| crystal | symmetry | case | theory | remark | result |
|---|---|---|---|---|---|
| (10-10)-oriented Y₂In surface | P6₃/mmc | 9.2 Å film | DFT (PBE) | doubtful: it includes the strain energy of another functional's geometry | surface energy 1.13 J/m2 |
| (010)-oriented Ni₂GeSi surface | P2₁/m | 6.8 Å film | DFT (PBE) | - | density of states within about 0.2 eV of the Fermi level 0.431 states/eV per atom |
| η-MgZn2 | P63/mmc | In substituting for Mg, 1 in 12 | DFT (PBEsol) | - | density of states within about 0.4 eV of the Fermi level 0.268 states/eV per atom |
| GeSSe | P2₁/m | 2D sheet, 3 layers | PBE+D3(BJ) | - | mean distance to the nearest neighbour 2.461 Å; height between the outermost atoms 14.81 Å; mean spacing of the layers 5.880 Å |
| Sn₂Si₅ | R3m | - | DFT (PBEsol) | - | density of states within about 0.4 eV of the Fermi level 0.082 states/eV per atom |
| H₂ZnO₂ | P-3m1 | 2D sheet, 4 layers | PBEsol+D3(BJ)+U | - | calculated band gap 2.71 eV |
| (110)-oriented GeSiO₄ surface | I4₁md | 8.6 Å film | DFT (PBE) | - | calculated smallest direct gap 3.046 eV |
| In₃Al₂AsSb₄ | Cm | - | DFT (PBE) | - | volume 32.3 Å³/atom |
| Mo4S5Te3 | P3m1 | V substituting for Mo (site 4 of 4), 1 in 16 | r2SCAN+D3(BJ) | - | lattice constant a 3.287 Å; lattice constant c 26.12 Å; mean distance from the doped site to its 6 nearest neighbours 2.662 Å; change in volume per atom -0.458 % |
| (100)-oriented Ga₃PAs₂ surface | Imm2 | 3.9 Å film | HSE06@PBE | - | ionization energy 5.74 eV |
| (010)-oriented TaNbAsP surface | Imm2 | 6.8 Å film | DFT (PBEsol) | - | mean distance to the nearest neighbour 2.497 Å; distance between the film's outermost nuclei 5.576 Å; shortest distance between two atoms 2.462 Å |
| (100)-oriented Cd₂ZnSe₃ surface | I-4m2 | 4.3 Å film | TPSS | - | ionization energy 5.73 eV |
| SnSi4C5 | R3m | - | DFT (PBE) | - | lattice constant a 3.192 Å; lattice constant c 39.44 Å |
| Sn₂Si₄C₅Ge | Pm | - | DFT (PBE) | - | lattice constant a 5.907 Å; lattice constant b 3.327 Å; lattice constant c 8.467 Å |
| Ge₅SSe₂Te₂ | Cm | - | MACE-MPA-0 (machine-learned potential) | - | lowest optical phonon at the zone centre (negative if imaginary) 21.84 cm⁻¹ |
| Lu4S5O | C2 | (100) surface, 9.8 Å film | r2SCAN meta-GGA | - | mean distance to the nearest neighbour 2.376 Å; distance between the film's outermost nuclei 8.157 Å; shortest distance between two atoms 2.123 Å |
| (111)-oriented W surface | - | 4.6 Å film | AM05 | doubtful | density of states at the Fermi level 0.627 states/eV per atom |
| PdSe2 | Pa-3 | (100) surface, 6.2 Å film | DFT (PBE) | doubtful: it includes the strain energy of another functional's geometry | surface energy 0.01 J/m2 |
| LuSi₂NbO₈ | I-4m2 | Ga at the Si position (site 1 of 2), 1 in 6 | DFT (PBEsol) | - | lattice constant a 6.604 Å; lattice constant c 6.015 Å; mean distance from the doped site to its 4 nearest neighbours 1.794 Å; change in volume per atom 1.864 % |
| InScN₂ | Pna2₁ | - | PET-MAD-S 1.6+D3(BJ) (machine-learned potential) | - | volume 14.8 Å³/atom |
| HfPtS₂Te₂ | Pm | Cl at the S position (next to 1 Hf and 2 Pt), 1 in 8 | optB88-vdW | doubtful: it includes the strain energy of another functional's geometry | substitution energy -0.39 eV |
| CV₂ | P-3m1 | - | r2SCAN meta-GGA | - | density of states within about 0.4 eV of the Fermi level 0.526 states/eV per atom |
| Ge₃Si₃N₈ | R3 | neutral Ge vacancy, 28-atom cell | PBE+D3 | - | net spin moment of the cell 4 μB; largest spin moment on one atom 0.646 μB |
| (100)-oriented LiInO₂ surface | I4₁/amd | 10.8 Å film | PBE+rVV10L | doubtful: it includes the strain energy of another functional's geometry | surface energy 0.83 J/m2 |